Relaxed structures from a DFT study of the ligand transfer O* + MoF6 → O-MoF5* + F*, which hands F to a top Y atom (originally bonded to 5 O) on bare bixbyite Y2O3(111)

They can include metastable forms and reference structures, such as a clean host or a free molecule. Learned potentials proposed many of the starting structures, and made any amorphous part.

A slab (F6MoO72Y48), relaxed in r2SCAN+rVV10 with the first 40 atoms held:
127
Lattice="14.9658 0 0 -7.4829 12.9608 0 0 0 25" pbc="T T F"
O -0.028 6.558 6
O -1.793 9.699 6
O 1.81 9.658 6.001
O 3.585 6.307 6.317
O -3.818 6.697 6.316
O 0.222 12.912 6.317
O 9.199 3.11 6.449
O 7.665 6.412 6.45
O 10.955 0.029 6.457
O 5.573 3.434 6.451
O 2.027 3.454 6.459
O 9.457 9.473 6.458
Y -0.003 8.639 6.75
Y 7.278 2.026 6.811
Y 9.565 5.29 6.811
Y 5.596 5.64 6.811
Y -1.866 5.791 6.893
Y 3.394 8.45 6.894
Y -1.538 11.675 6.894
Y 11.103 2.109 7.04
Y 3.754 2.286 7.041
Y 1.62 5.534 7.039
Y 7.582 8.562 7.041
Y -3.504 8.785 7.039
Y 1.873 11.597 7.039
Y 0.318 2.337 7.259
Y -5.621 11.512 7.259
Y 5.294 12.068 7.259
O 1.976 0.774 7.368
O 13.301 1.325 7.368
O 7.161 10.857 7.368
O 5.379 0.816 7.641
O 11.563 4.25 7.64
O 5.496 7.889 7.642
O -0.355 4.382 7.806
O 3.86 10.463 7.806
O -3.515 11.071 7.805
O -1.696 7.598 8.076
O 1.743 7.694 8.076
O -0.058 10.624 8.076
O 7.547 2.277 8.981
O 5.677 5.269 8.977
O 9.199 5.396 8.978
O 10.991 1.897 9.213
O 3.625 2.479 9.214
O 7.819 8.572 9.212
O 0.285 2.12 9.44
O 2.013 5.124 9.357
O -4.051 8.641 9.365
O -5.802 11.65 9.442
O 2.028 12.136 9.358
O 5.51 12.164 9.438
Y 2.132 0.88 9.847
Y 5.572 1.331 9.811
Y 13.131 1.416 9.801
Y 10.994 4.164 9.818
Y 5.849 7.456 9.809
Y 7.175 10.667 9.833
Y 0.001 4.348 10.019
Y 7.467 4.313 10.021
Y -3.739 10.783 10.031
Y 3.735 10.809 10.013
Y 9.1 1.174 10.23
Y 3.945 4.471 10.231
Y 1.852 7.24 10.189
Y 9.378 7.288 10.213
Y -2.135 7.725 10.22
Y 0.293 10.919 10.207
O -0.243 6.538 10.593
O 1.983 9.46 10.594
O -1.691 9.935 10.62
O -2.016 3.513 10.675
O 5.443 9.47 10.673
O -3.448 12.938 10.686
O 7.141 0.059 10.824
O 3.984 6.728 10.826
O 11.306 6.13 10.862
O 5.739 3.232 11.062
O 9.265 3.351 11.051
O 7.4 6.356 11.055
O 13.212 0.953 11.946
O 1.688 1.079 11.972
O 7.544 10.972 11.961
O -3.976 10.494 12.249
O 3.619 11.158 12.227
O 0.253 4.282 12.264
O 9.461 0.747 12.413
O 3.356 4.391 12.397
O 9.556 7.837 12.395
O -1.98 7.771 12.535
O 1.706 7.348 12.592
O 0.303 10.721 12.667
Y -0.184 6.388 12.828
Y 2.193 9.555 12.778
Y -1.871 10.026 12.814
Y -1.603 3.008 12.911
Y 7.367 0.056 12.999
Y 3.856 6.529 13.003
Y 5.603 10.003 12.986
Y -3.982 12.817 12.997
Y 11.557 0.192 13.148
Y 11.096 6.496 13.055
Y 1.837 2.878 13.201
Y 9.343 3.007 13.217
Y 5.378 3.335 13.232
Y 7.641 6.605 13.226
Y 9.012 9.93 13.173
Y 7.489 12.943 13.275
O 9.36 5.211 13.527
O 7.276 2.217 13.569
O 5.746 5.512 13.579
O 4.01 8.613 13.561
O -1.987 12.098 13.551
O 3.786 1.945 13.732
O 11.394 2.388 13.659
O 7.241 8.685 13.705
O -0.024 2.052 14.006
O -2.018 5.168 13.978
O -5.696 11.91 14.031
O 5.662 11.948 14.017
F -0.813 7.371 14.928
F 0.24 5.347 15.007
F -3.178 7.031 15.178
Mo -1.639 5.718 15.665
F 11.768 4.901 16.238
F -0.978 4.347 16.692
F -1.604 6.8 17.167

A slab (F6MoO72Y48), relaxed in r2SCAN+rVV10 with the first 40 atoms held:
127
Lattice="14.9658 0 0 -7.4829 12.9608 0 0 0 25" pbc="T T F"
O -0.028 6.558 6
O -1.793 9.699 6
O 1.81 9.658 6.001
O 3.585 6.307 6.317
O -3.818 6.697 6.316
O 0.222 12.912 6.317
O 9.199 3.11 6.449
O 7.665 6.412 6.45
O 10.955 0.029 6.457
O 5.573 3.434 6.451
O 2.027 3.454 6.459
O 9.457 9.473 6.458
Y -0.003 8.639 6.75
Y 7.278 2.026 6.811
Y 9.565 5.29 6.811
Y 5.596 5.64 6.811
Y -1.866 5.791 6.893
Y 3.394 8.45 6.894
Y -1.538 11.675 6.894
Y 11.103 2.109 7.04
Y 3.754 2.286 7.041
Y 1.62 5.534 7.039
Y 7.582 8.562 7.041
Y -3.504 8.785 7.039
Y 1.873 11.597 7.039
Y 0.318 2.337 7.259
Y -5.621 11.512 7.259
Y 5.294 12.068 7.259
O 1.976 0.774 7.368
O 13.301 1.325 7.368
O 7.161 10.857 7.368
O 5.379 0.816 7.641
O 11.563 4.25 7.64
O 5.496 7.889 7.642
O -0.355 4.382 7.806
O 3.86 10.463 7.806
O -3.515 11.071 7.805
O -1.696 7.598 8.076
O 1.743 7.694 8.076
O -0.058 10.624 8.076
O 7.548 2.288 8.981
O 5.682 5.278 8.994
O 9.199 5.409 8.99
O 10.998 1.9 9.213
O 3.629 2.491 9.22
O 7.815 8.553 9.225
O 2.028 12.14 9.347
O 0.289 2.113 9.433
O 2.016 5.128 9.365
O -4.056 8.64 9.358
O -5.8 11.643 9.432
O 5.505 12.163 9.433
Y 2.134 0.877 9.83
Y 5.576 1.348 9.813
Y 13.136 1.416 9.832
Y 11.013 4.158 9.813
Y 5.835 7.451 9.839
Y 7.168 10.669 9.821
Y 0.01 4.318 10.016
Y 7.474 4.312 10.048
Y -3.741 10.791 10.002
Y 3.737 10.811 10.007
Y 9.107 1.183 10.226
Y 1.83 7.233 10.188
Y 9.384 7.289 10.227
Y -2.134 7.756 10.198
Y 0.302 10.936 10.195
Y 3.963 4.482 10.262
O -0.287 6.524 10.598
O 1.972 9.453 10.592
O -1.684 9.942 10.589
O -2.004 3.518 10.679
O 5.44 9.476 10.656
O -3.443 12.931 10.654
O 7.141 0.066 10.818
O 11.342 6.154 10.816
O 3.942 6.729 10.853
O 5.758 3.237 11.086
O 9.285 3.353 11.053
O 7.372 6.336 11.144
O 1.673 1.048 11.946
O 7.538 11.008 11.932
O 13.218 0.953 11.955
O 0.396 4.262 12.227
O -3.972 10.502 12.209
O 3.613 11.164 12.212
O 9.466 0.745 12.394
O 9.611 7.821 12.424
O 3.488 4.382 12.461
O 1.633 7.352 12.672
O -1.963 7.853 12.658
O 0.308 10.746 12.654
Y -0.318 6.296 12.781
Y 2.187 9.582 12.765
Y -1.862 10.076 12.771
Y -3.997 12.764 12.947
Y 7.383 0.063 12.993
Y -1.617 3.096 12.992
Y 11.257 6.334 12.994
Y 5.606 10.019 12.965
Y 11.569 0.199 13.144
Y 3.642 6.562 13.08
Y 9.015 9.957 13.124
Y 1.864 2.84 13.168
Y 9.371 2.987 13.227
Y 14.96 0.006 13.276
Y 5.336 3.2 13.303
Y 7.857 6.706 13.277
O 9.456 5.185 13.523
O 4.01 8.624 13.493
O -1.985 12.114 13.545
O 3.796 1.839 13.637
O 7.294 2.206 13.568
O -1.999 5.173 13.578
O 7.263 8.736 13.643
O 11.386 2.339 13.704
O 0.027 2.082 14.029
O 5.816 5.58 13.987
O -5.703 11.9 14.02
O 5.666 11.947 14.018
F 3.733 5.958 15.26
F 4.916 3.845 15.466
F 7.462 6.499 15.589
Mo 5.698 5.644 15.814
F 5.409 7.416 16.189
F 6.933 4.476 16.531
F 4.809 5.372 17.415

A slab (F6MoO72Y48), relaxed in r2SCAN+rVV10 with the first 40 atoms held:
127
Lattice="14.9658 0 0 -7.4829 12.9608 0 0 0 25" pbc="T T F"
O -0.028 6.558 6
O -1.793 9.699 6
O 1.81 9.658 6.001
O 3.585 6.307 6.317
O -3.818 6.697 6.316
O 0.222 12.912 6.317
O 9.199 3.11 6.449
O 7.665 6.412 6.45
O 10.955 0.029 6.457
O 5.573 3.434 6.451
O 2.027 3.454 6.459
O 9.457 9.473 6.458
Y -0.003 8.639 6.75
Y 7.278 2.026 6.811
Y 9.565 5.29 6.811
Y 5.596 5.64 6.811
Y -1.866 5.791 6.893
Y 3.394 8.45 6.894
Y -1.538 11.675 6.894
Y 11.103 2.109 7.04
Y 3.754 2.286 7.041
Y 1.62 5.534 7.039
Y 7.582 8.562 7.041
Y -3.504 8.785 7.039
Y 1.873 11.597 7.039
Y 0.318 2.337 7.259
Y -5.621 11.512 7.259
Y 5.294 12.068 7.259
O 1.976 0.774 7.368
O 13.301 1.325 7.368
O 7.161 10.857 7.368
O 5.379 0.816 7.641
O 11.563 4.25 7.64
O 5.496 7.889 7.642
O -0.355 4.382 7.806
O 3.86 10.463 7.806
O -3.515 11.071 7.805
O -1.696 7.598 8.076
O 1.743 7.694 8.076
O -0.058 10.624 8.076
O 7.554 2.287 8.975
O 5.679 5.272 8.975
O 9.208 5.4 8.977
O 10.998 1.9 9.21
O 3.624 2.49 9.208
O 7.816 8.576 9.21
O 0.288 2.12 9.439
O 2.001 5.126 9.362
O -4.043 8.644 9.356
O -5.8 11.651 9.437
O 2.034 12.129 9.362
O 5.512 12.154 9.442
Y 2.139 0.874 9.826
Y 5.578 1.341 9.806
Y 13.133 1.404 9.803
Y 11.007 4.166 9.813
Y 5.847 7.459 9.806
Y 7.187 10.667 9.859
Y 0.001 4.332 10.02
Y 7.475 4.318 10.017
Y -3.728 10.792 10.027
Y 3.735 10.796 10.021
Y 9.108 1.174 10.216
Y 3.947 4.476 10.223
Y 1.837 7.238 10.196
Y 9.373 7.301 10.2
Y -2.134 7.752 10.212
Y 0.284 10.919 10.221
O -0.276 6.533 10.611
O 1.976 9.447 10.604
O -1.691 9.908 10.639
O -2.007 3.499 10.674
O 5.451 9.465 10.686
O -3.443 12.953 10.659
O 7.146 0.073 10.806
O 11.32 6.15 10.848
O 3.97 6.736 10.815
O 9.281 3.362 11.047
O 7.397 6.358 11.049
O 5.746 3.241 11.055
O 13.216 0.929 11.944
O 1.682 1.053 11.95
O 7.572 10.94 11.99
O -3.998 10.556 12.207
O 3.615 11.135 12.236
O 0.29 4.269 12.283
O 9.477 0.759 12.39
O 3.367 4.388 12.386
O 9.551 7.826 12.367
O 1.675 7.318 12.62
O 0.315 10.77 12.63
O -1.969 7.77 12.704
Y -0.241 6.341 12.81
Y 2.169 9.547 12.79
Y -1.605 2.981 12.919
Y -1.902 10.09 12.884
Y 7.384 0.07 12.981
Y 3.851 6.53 12.989
Y 11.086 6.458 13.012
Y 5.622 9.983 13
Y -3.991 12.823 12.975
Y 11.56 0.167 13.144
Y 1.86 2.843 13.154
Y 9.362 2.995 13.208
Y 5.391 3.34 13.224
Y 7.643 6.609 13.22
Y 9.079 9.914 13.231
Y 7.497 12.919 13.282
F -2.11 5.098 13.5
O -1.987 12.171 13.518
O 7.299 2.237 13.567
O 9.362 5.208 13.552
O 5.743 5.52 13.578
O 4.002 8.605 13.562
O 3.797 1.952 13.719
O 11.4 2.347 13.691
O 7.268 8.677 13.738
O 0.007 2.048 14.017
O -5.685 11.922 14.047
O 5.668 11.932 14.025
F -3.374 9.12 14.594
F -0.598 6.973 15.046
F -0.978 9.412 15.017
O -3.208 6.778 15.398
Mo -2.119 8.02 15.735
F -2.953 9.094 16.971
F -1.308 7.439 17.28

A slab (F6MoO72Y48), relaxed in r2SCAN+rVV10 with the first 40 atoms held:
127
Lattice="14.9658 0 0 -7.4829 12.9608 0 0 0 25" pbc="T T F"
O -0.028 6.558 6
O -1.793 9.699 6
O 1.81 9.658 6.001
O 3.585 6.307 6.317
O -3.818 6.697 6.316
O 0.222 12.912 6.317
O 9.199 3.11 6.449
O 7.665 6.412 6.45
O 10.955 0.029 6.457
O 5.573 3.434 6.451
O 2.027 3.454 6.459
O 9.457 9.473 6.458
Y -0.003 8.639 6.75
Y 7.278 2.026 6.811
Y 9.565 5.29 6.811
Y 5.596 5.64 6.811
Y -1.866 5.791 6.893
Y 3.394 8.45 6.894
Y -1.538 11.675 6.894
Y 11.103 2.109 7.04
Y 3.754 2.286 7.041
Y 1.62 5.534 7.039
Y 7.582 8.562 7.041
Y -3.504 8.785 7.039
Y 1.873 11.597 7.039
Y 0.318 2.337 7.259
Y -5.621 11.512 7.259
Y 5.294 12.068 7.259
O 1.976 0.774 7.368
O 13.301 1.325 7.368
O 7.161 10.857 7.368
O 5.379 0.816 7.641
O 11.563 4.25 7.64
O 5.496 7.889 7.642
O -0.355 4.382 7.806
O 3.86 10.463 7.806
O -3.515 11.071 7.805
O -1.696 7.598 8.076
O 1.743 7.694 8.076
O -0.058 10.624 8.076
O 7.555 2.311 8.965
O 5.687 5.27 8.971
O 9.228 5.42 8.985
O 11.007 1.917 9.206
O 3.616 2.488 9.208
O 7.824 8.576 9.212
O -4.042 8.649 9.346
O 0.291 2.123 9.443
O 1.985 5.13 9.369
O -5.788 11.635 9.447
O 2.039 12.133 9.359
O 5.5 12.151 9.445
Y 2.141 0.865 9.831
Y 5.576 1.352 9.799
Y 13.132 1.399 9.804
Y 11.023 4.182 9.822
Y 5.853 7.458 9.802
Y 7.175 10.667 9.853
Y -0.003 4.33 10.03
Y 7.48 4.326 10.022
Y 3.712 10.779 10.049
Y -2.138 7.742 10.131
Y -3.715 10.782 10.062
Y 9.117 1.192 10.191
Y 3.947 4.475 10.22
Y 1.844 7.24 10.207
Y 9.377 7.307 10.222
Y 0.294 10.94 10.227
O 1.942 9.435 10.637
O -2 3.495 10.673
O -0.32 6.561 10.687
O 5.443 9.462 10.684
O -1.659 9.821 10.706
O -3.436 12.936 10.662
O 7.15 0.113 10.764
O 3.985 6.728 10.791
O 11.364 6.191 10.883
O 9.299 3.386 11.04
O 5.749 3.246 11.052
O 7.4 6.363 11.056
O 13.208 0.919 11.942
O 1.693 1.039 11.954
O 7.56 10.944 11.977
O 0.314 4.26 12.289
O -3.942 10.512 12.263
O 3.572 11.115 12.262
O 9.49 0.8 12.355
O 3.378 4.375 12.381
O 9.549 7.816 12.392
O 1.747 7.223 12.548
O 0.357 10.935 12.538
Y 7.403 0.14 12.94
Y -1.604 2.961 12.923
Y -0.148 6.301 12.865
Y 2.064 9.496 12.864
Y 3.869 6.53 12.973
Y 5.572 9.98 13
Y -1.764 10.171 12.955
Y -3.987 12.808 12.988
Y 11.545 0.152 13.141
Y 11.015 6.392 13.094
Y 1.873 2.826 13.164
Y 9.372 2.993 13.205
Y 5.39 3.344 13.226
Y 7.616 6.612 13.235
Y 9.046 9.913 13.206
Y 7.488 12.91 13.282
F -2.138 5.079 13.387
O -1.993 7.744 13.39
O -1.954 12.224 13.492
O 7.312 2.284 13.563
O 9.309 5.187 13.576
O 5.744 5.512 13.585
O 3.956 8.603 13.565
O 3.805 1.937 13.72
O 11.408 2.339 13.699
O 7.235 8.681 13.716
O 0.014 2.036 14.012
O -5.694 11.905 14.038
O 5.66 11.927 14.018
F 0.016 8.81 14.066
F -2.473 9.63 15.047
O -0.546 6.491 15.193
F -3.498 7.141 15.16
Mo -1.592 7.843 15.334
F -0.496 8.911 16.385
F -2.23 7.414 17.019

A slab (F6MoO72Y48), relaxed in r2SCAN+rVV10 with the first 40 atoms held:
127
Lattice="14.9658 0 0 -7.4829 12.9608 0 0 0 25" pbc="T T F"
O -0.028 6.558 6
O -1.793 9.699 6
O 1.81 9.658 6.001
O 3.585 6.307 6.317
O -3.818 6.697 6.316
O 0.222 12.912 6.317
O 9.199 3.11 6.449
O 7.665 6.412 6.45
O 10.955 0.029 6.457
O 5.573 3.434 6.451
O 2.027 3.454 6.459
O 9.457 9.473 6.458
Y -0.003 8.639 6.75
Y 7.278 2.026 6.811
Y 9.565 5.29 6.811
Y 5.596 5.64 6.811
Y -1.866 5.791 6.893
Y 3.394 8.45 6.894
Y -1.538 11.675 6.894
Y 11.103 2.109 7.04
Y 3.754 2.286 7.041
Y 1.62 5.534 7.039
Y 7.582 8.562 7.041
Y -3.504 8.785 7.039
Y 1.873 11.597 7.039
Y 0.318 2.337 7.259
Y -5.621 11.512 7.259
Y 5.294 12.068 7.259
O 1.976 0.774 7.368
O 13.301 1.325 7.368
O 7.161 10.857 7.368
O 5.379 0.816 7.641
O 11.563 4.25 7.64
O 5.496 7.889 7.642
O -0.355 4.382 7.806
O 3.86 10.463 7.806
O -3.515 11.071 7.805
O -1.696 7.598 8.076
O 1.743 7.694 8.076
O -0.058 10.624 8.076
O 7.55 2.284 8.977
O 5.676 5.273 8.976
O 9.2 5.397 8.974
O 10.997 1.901 9.212
O 3.623 2.483 9.211
O 7.812 8.575 9.211
O 0.287 2.119 9.441
O 2.006 5.123 9.36
O -4.054 8.649 9.36
O -5.803 11.646 9.441
O 2.032 12.135 9.358
O 5.506 12.161 9.44
Y 2.134 0.87 9.829
Y 5.575 1.333 9.809
Y 13.131 1.412 9.808
Y 11.003 4.169 9.813
Y 5.846 7.458 9.808
Y 7.174 10.669 9.837
Y 0.001 4.337 10.02
Y 7.471 4.315 10.016
Y -3.726 10.784 10.039
Y 3.729 10.802 10.016
Y 9.106 1.177 10.219
Y 3.947 4.474 10.222
Y 1.837 7.237 10.193
Y 9.374 7.295 10.204
Y -2.138 7.756 10.217
Y 0.283 10.921 10.214
O -0.265 6.529 10.591
O 1.974 9.45 10.601
O -1.688 9.934 10.618
O -2.01 3.509 10.68
O 5.441 9.467 10.677
O -3.45 12.944 10.674
O 7.148 0.072 10.812
O 11.302 6.144 10.845
O 3.971 6.734 10.819
O 9.275 3.364 11.048
O 5.743 3.235 11.057
O 7.398 6.355 11.053
O 13.211 0.948 11.952
O 1.677 1.055 11.954
O 7.539 10.969 11.967
O 3.613 11.144 12.233
O 0.276 4.289 12.291
O -3.978 10.509 12.256
O 9.475 0.764 12.393
O 3.365 4.387 12.386
O 9.551 7.836 12.379
O 1.666 7.324 12.623
O -1.98 7.777 12.552
O 0.317 10.756 12.657
Y -0.267 6.374 12.793
Y 2.174 9.546 12.784
Y -1.611 3.007 12.928
Y -1.862 10.064 12.884
Y 7.382 0.074 12.987
Y 3.85 6.528 12.99
Y 11.113 6.484 13.014
Y 5.599 9.996 12.99
Y -3.989 12.814 12.984
Y 11.554 0.182 13.145
Y 1.854 2.85 13.15
Y 9.359 3.009 13.21
Y 5.386 3.337 13.224
Y 7.648 6.607 13.222
Y 9.017 9.929 13.173
Y 7.485 12.938 13.282
O -1.984 12.167 13.507
O 7.296 2.24 13.571
F -2.102 5.132 13.583
O 9.379 5.22 13.56
O 5.744 5.517 13.577
O 3.999 8.605 13.562
O 3.789 1.948 13.721
O 11.395 2.362 13.694
O 7.243 8.679 13.713
O 0.001 2.062 14.019
O -5.703 11.91 14.037
O 5.66 11.941 14.025
F -0.578 7.009 15.086
F -1.654 9.343 15.051
F -3.26 7.344 15.164
Mo -1.806 7.798 16.373
O -1.95 6.382 17.234
F -0.349 8.531 17.208
F -2.983 8.851 17.294

A slab (F6MoO72Y48), relaxed in r2SCAN+rVV10 with the first 40 atoms held:
127
Lattice="14.9658 0 0 -7.4829 12.9608 0 0 0 25" pbc="T T F"
O -0.028 6.558 6
O -1.793 9.699 6
O 1.81 9.658 6.001
O 3.585 6.307 6.317
O -3.818 6.697 6.316
O 0.222 12.912 6.317
O 9.199 3.11 6.449
O 7.665 6.412 6.45
O 10.955 0.029 6.457
O 5.573 3.434 6.451
O 2.027 3.454 6.459
O 9.457 9.473 6.458
Y -0.003 8.639 6.75
Y 7.278 2.026 6.811
Y 9.565 5.29 6.811
Y 5.596 5.64 6.811
Y -1.866 5.791 6.893
Y 3.394 8.45 6.894
Y -1.538 11.675 6.894
Y 11.103 2.109 7.04
Y 3.754 2.286 7.041
Y 1.62 5.534 7.039
Y 7.582 8.562 7.041
Y -3.504 8.785 7.039
Y 1.873 11.597 7.039
Y 0.318 2.337 7.259
Y -5.621 11.512 7.259
Y 5.294 12.068 7.259
O 1.976 0.774 7.368
O 13.301 1.325 7.368
O 7.161 10.857 7.368
O 5.379 0.816 7.641
O 11.563 4.25 7.64
O 5.496 7.889 7.642
O -0.355 4.382 7.806
O 3.86 10.463 7.806
O -3.515 11.071 7.805
O -1.696 7.598 8.076
O 1.743 7.694 8.076
O -0.058 10.624 8.076
O 7.552 2.27 9.007
O 5.674 5.261 8.985
O 9.198 5.39 8.976
O 10.981 1.9 9.226
O 3.654 2.487 9.228
O 7.82 8.571 9.206
O -4.065 8.647 9.342
O 0.285 2.113 9.447
O 2.005 5.14 9.364
O -5.807 11.661 9.431
O 2.025 12.146 9.369
O 5.52 12.156 9.427
Y 2.139 0.883 9.834
Y 11.005 4.153 9.809
Y 5.851 7.462 9.808
Y 7.172 10.672 9.822
Y 5.608 1.307 9.858
Y 13.116 1.394 9.873
Y -0.008 4.328 10.016
Y 7.489 4.321 10.035
Y -3.763 10.795 10.002
Y 3.738 10.797 10.001
Y 3.935 4.498 10.196
Y 1.816 7.279 10.22
Y 9.377 7.297 10.218
Y -2.156 7.749 10.186
Y 0.293 10.898 10.187
Y 9.092 1.182 10.283
O -0.294 6.54 10.605
O 2.004 9.47 10.628
O -1.74 9.927 10.553
O -2.014 3.511 10.679
O 5.466 9.458 10.662
O -3.441 12.941 10.683
O 11.319 6.15 10.815
O 3.947 6.757 10.805
O 7.192 0.017 10.915
O 5.777 3.229 11.132
O 9.281 3.397 11.104
O 7.409 6.363 11.052
O 13.143 0.929 12.003
O 1.69 1.049 11.958
O 7.543 10.997 11.95
O 3.707 11.192 12.147
O 0.349 4.268 12.232
O -4.002 10.557 12.219
O 3.366 4.422 12.399
O 9.58 7.847 12.383
O 9.378 0.919 12.491
O 0.201 10.558 12.507
O 1.648 7.374 12.705
O -2.011 7.846 12.654
Y -1.938 10.047 12.74
Y -0.321 6.321 12.783
Y 2.227 9.684 12.878
Y -1.625 3.095 12.977
Y 11.207 6.373 12.986
Y 3.807 6.632 12.979
Y 5.63 10.03 12.965
Y -3.95 12.829 13
Y 1.813 2.841 13.147
Y 9.015 9.952 13.147
Y 0.157 12.621 13.147
Y 5.19 3.509 13.21
Y 7.677 6.653 13.216
Y 14.936 0.005 13.275
Y 11.469 0.103 13.296
Y 9.516 3.049 13.3
O -2.047 5.182 13.55
O 5.719 5.621 13.527
O 9.377 5.238 13.592
O 4.029 8.67 13.56
O -1.913 12.106 13.571
O 3.777 1.972 13.731
O 11.413 2.348 13.75
O 7.265 8.715 13.714
O 7.023 2.039 13.963
O 0.006 2.078 14.035
O -5.683 11.932 14.021
O 5.675 11.931 14.06
F 2.024 11.645 14.185
F 8.725 2.783 15.562
F 7.861 0.277 15.676
Mo 6.982 1.936 15.733
F 5.893 3.485 15.655
F 5.485 0.976 16.112
F 7.317 2.373 17.499

A slab (F6MoO72Y48), relaxed in r2SCAN+rVV10 with the first 40 atoms held:
127
Lattice="14.9658 0 0 -7.4829 12.9608 0 0 0 25" pbc="T T F"
O -0.028 6.558 6
O -1.793 9.699 6
O 1.81 9.658 6.001
O 3.585 6.307 6.317
O -3.818 6.697 6.316
O 0.222 12.912 6.317
O 9.199 3.11 6.449
O 7.665 6.412 6.45
O 10.955 0.029 6.457
O 5.573 3.434 6.451
O 2.027 3.454 6.459
O 9.457 9.473 6.458
Y -0.003 8.639 6.75
Y 7.278 2.026 6.811
Y 9.565 5.29 6.811
Y 5.596 5.64 6.811
Y -1.866 5.791 6.893
Y 3.394 8.45 6.894
Y -1.538 11.675 6.894
Y 11.103 2.109 7.04
Y 3.754 2.286 7.041
Y 1.62 5.534 7.039
Y 7.582 8.562 7.041
Y -3.504 8.785 7.039
Y 1.873 11.597 7.039
Y 0.318 2.337 7.259
Y -5.621 11.512 7.259
Y 5.294 12.068 7.259
O 1.976 0.774 7.368
O 13.301 1.325 7.368
O 7.161 10.857 7.368
O 5.379 0.816 7.641
O 11.563 4.25 7.64
O 5.496 7.889 7.642
O -0.355 4.382 7.806
O 3.86 10.463 7.806
O -3.515 11.071 7.805
O -1.696 7.598 8.076
O 1.743 7.694 8.076
O -0.058 10.624 8.076
O 7.547 2.311 9.001
O 5.702 5.266 9
O 9.205 5.412 9.028
O 11.007 1.887 9.2
O 3.629 2.482 9.217
O 7.825 8.587 9.213
O 2.012 5.127 9.347
O 2.023 12.129 9.34
O 0.296 2.104 9.435
O -4.063 8.638 9.375
O -5.801 11.652 9.435
O 5.501 12.16 9.436
Y 2.143 0.872 9.834
Y 5.58 1.351 9.816
Y 13.137 1.41 9.825
Y 11.03 4.168 9.817
Y 5.818 7.472 9.8
Y 7.174 10.67 9.834
Y 0.014 4.305 10.01
Y -3.757 10.788 10.016
Y 3.73 10.806 10.005
Y 9.102 1.174 10.181
Y 7.494 4.35 10.189
Y 3.956 4.478 10.229
Y 1.822 7.229 10.186
Y -2.137 7.755 10.177
Y 0.294 10.922 10.192
Y 9.353 7.292 10.28
O -0.293 6.51 10.589
O 1.966 9.445 10.588
O -1.696 9.936 10.593
O -1.997 3.508 10.675
O 5.43 9.488 10.668
O -3.437 12.925 10.685
O 7.133 0.048 10.804
O 3.936 6.745 10.82
O 11.339 6.177 10.862
O 9.374 3.298 11.046
O 5.748 3.229 11.093
O 7.331 6.47 11.06
O 13.22 0.944 11.953
O 1.698 1.03 11.961
O 7.551 10.969 11.959
O 0.37 4.236 12.222
O -4.01 10.438 12.222
O 3.587 11.163 12.214
O 9.433 0.726 12.385
O 3.385 4.381 12.38
O 9.489 7.629 12.552
O 1.623 7.342 12.668
O -1.933 7.851 12.654
O 0.284 10.713 12.66
F 7.901 4.539 12.824
Y -0.279 6.261 12.761
Y 2.166 9.545 12.767
Y -1.884 10.067 12.775
Y 7.331 0.009 12.991
Y -1.622 3.088 12.989
Y -3.594 6.51 13.039
Y 3.756 6.532 13.003
Y 5.564 10.041 12.964
Y -3.989 12.813 12.992
Y 11.571 0.185 13.133
Y 1.892 2.837 13.142
Y 9.292 2.806 13.182
Y 8.998 9.906 13.191
Y 5.464 3.387 13.265
Y 7.428 6.712 13.279
Y -7.48 12.958 13.278
O 3.984 8.627 13.539
O -2.002 5.174 13.566
O -2.021 12.07 13.578
O 3.861 1.94 13.68
O 7.256 2.058 13.689
O 11.359 2.313 13.707
O 5.573 5.604 13.719
O 7.171 8.773 13.717
O 0.031 2.076 14.022
O -5.696 11.884 14.031
O 5.659 11.962 14.025
O 10.13 4.857 14.441
F -4.056 7.058 15.319
F 8.312 6.307 15.435
Mo 9.965 5.497 16.051
F 8.995 4.131 16.782
F 11.523 4.88 16.768
F 9.706 6.673 17.476
